We ran DFT-HSE06 on the calcium–hafnium complex (Ca_Y–Hf_Y) in cubic yttrium sesquioxide (Ia3̄, #206) (charge -1, spin 1/2, on the Y site with 6 O at a mean 2.28 Å and the Y site with 6 O at a mean 2.28 Å, about C1 symmetry, nucleus: Ca with 6 O at 2.35 to 2.46 Å, part of the defect, 5.4 Å from the atom with the most spin) (remark: the isotropic part lacks core polarization) and found that its a_iso for calcium-43 is -0.46 MHz and its anisotropic ⁴³Ca hyperfine constant b (A∥ = a + 2b) is -0.02 MHz.
We ran PBE0-D3(BJ)//ωB97X-D3(BJ) on the gas-phase dissociation Hf(allyl)(NMe2)3 → Hf(allyl)(NMe2)2 + NMe2 (remark: not checked against measurements) and found that its D_0 is 3.34 eV.
We ran DFT-r2SCAN on an In atom (with a share of the trapped electrons; neighbours O at 2.13, 2.22, 2.25 and 2.27 Å; nearest metal In at 3.02 Å; 1.81 Å from the defect) at an O vacancy (charge 0; the missing O was bonded to 3 In; nearest metals In at 1.8 Å, In at 1.9 Å, In at 2.2 Å, Zn at 3.4 Å and Zn at 3.5 Å) in a-In-Zn-O (cation ratio In:Zn = 5:1) (remark: not checked against measurements; a learned potential made the glass; it may ionize in a larger cell; includes a lasting rearrangement of the glass; with the core hole its sign may differ) and found that its initial-state In 1s core-level shift (CLS) from the mean In binding energy in the defect-free film is 0.48 eV and its In 1s BE shift (initial state only, same atom, defective minus pristine) is 0.34 eV.
We ran RPBE on a single indium adatom at an A-type step, with its square microfacet, on Zn(0001) (remark: the same calculation in r2SCAN+rVV10 missed its lab check on barriers) and found that its step-edge diffusion barrier (hopping along the step's foot) is 0.055 eV, its interlayer hopping barrier Ea, upper step edge → lower terrace is 0.122 eV and its step-edge exchange barrier for downward transport, referenced to the adatom at the upper edge is 0.066 eV.
We ran LAK on r²SCAN geometries on a Ga atom (with a share of the trapped electrons; neighbours O at 1.90, 2.07 and 2.23 Å; nearest metal Ga at 2.99 Å; 1.5 Å from the defect) at an O vacancy (charge 0; the missing O was bonded to 3 Ga; nearest metals Ga at 1.5 Å, Ga at 2.0 Å, Ga at 2.1 Å, In at 3.5 Å and Ga at 3.7 Å) in a-In-Ga-O (cation ratio In:Ga = 1:5) (remark: such values missed their lab check; a learned potential made the glass; the sign means little, as η is near 1) and found that its nuclear quadrupole coupling constant C_Q of ⁷¹Ga is 31.0 MHz and its EFG asymmetry parameter η is 0.98.
We ran DFT-r2SCAN on one impact of a neutral 50 eV Ar atom on SiO₂ (amorphous, 1.4 free OH/nm²) (incident at 55° from the normal, on a line that passes 1.36 Å from O 3.6 Å below the top and 1.60 Å from O 4.2 Å below the top, slab at 0 K, at the moment of the greatest force on the projectile) (remark: not checked against measurements; one trajectory, not a mean; a learned potential made the glass) and found that its E_pot − E_pot(slab at rest, projectile at ∞) is 20.68 eV.
We ran ωB97X-D3(BJ) on a ligand-exchange intermediate for TaCl₅(g) + In(CH₃)₃(g) → Ta(CH₃)Cl₄(g) + In(CH₃)₂Cl(g) (off-path singlet with both the original and the newly formed bonds) and found that its d(In–Cl) for the bond formed by the reaction is 2.49 angstrom and its MBO of the In–Cl bond that forms in the reaction is 0.47.
We ran ωB97X-D3(BJ) on the exchange reaction Ti(CH₃)F₃(g) + Al(CH₃)₃(g) → Ti(CH₃)₂F₂(g) + Al(CH₃)₂F(g) and found that its ΔrS(298 K, 1 bar) is 16.6 J/(mol K) and its reaction zero-point energy change ΔE_ZPE is -1.7 kJ mol⁻¹.
We ran ωB97M-V//ωB97X-D3(BJ) on the gas-phase dissociative electron attachment e⁻ + AsMe2(OSiMe3) → AsMe(OSiMe3)⁻ + CH3 (remark: not checked against measurements) and found that its thermodynamic energy threshold E_thr at 0 K is 1.82 eV.
When a Ga atom (bonded to 4 O; 3.01 Å from the defect) at an O vacancy (charge +2; the missing O was bonded to 3 Ga; nearest metals Ga at 1.5 Å, Ga at 2.0 Å, Ga at 2.8 Å, Ga at 3.0 Å and Ga at 3.4 Å) in a-Ga-Zn-O (cation ratio Ga:Zn = 5:1) is calculated with HSE06 on r²SCAN geometries (remark: such values missed their lab check; a learned potential made the glass), the nuclear quadrupole coupling constant C_Q of ⁷¹Ga is -23.5 MHz.
We ran DFT-PBEsol on Nb diffusion within the Σ5 symmetric tilt grain boundary with (210) boundary plane and [001] tilt axis in fcc Ir (remark: the same calculation in r2SCAN missed its lab check; may depend on the cell's width) and found that its total activation energy for diffusion along [12̄0] is 3.33 eV, its change in diffusion activation energy from bulk to boundary (direction of lowest activation energy) is -1.51 eV and its Qgb,min − Q_bulk + E_seg is -1.78 eV.
When the chlorine–titanium complex (Cl_C–Ti_Si) in 4H-carborundum (P6₃mc, #186) (ground-state configuration in each charge state) is calculated with DFT-HSE06 (remark: the spin is unsure; not checked against measurements), the double donor level (2+/+) above Ev is 2.17 eV, the pressure coefficient of the (+2/+1) transition level relative to the valence band maximum is 9 meV/GPa and the pressure dependence of the (+2/+1) level depth below EC, d(EC − ET)/dP is -6 meV/GPa.